Formula	Symmetry	System	Theory	Electron-phonon resistivity ρe-ph at T = 300 K [μΩ cm]	Electronic mean free path ℓ at T = 300 K from r²SCAN, with any spin–orbit coupling correction included [nm]
Mo2Zr2C3	#166	spin-orbit: if heavy	phonons alone in r²SCAN, at 300 K	31.02	3.8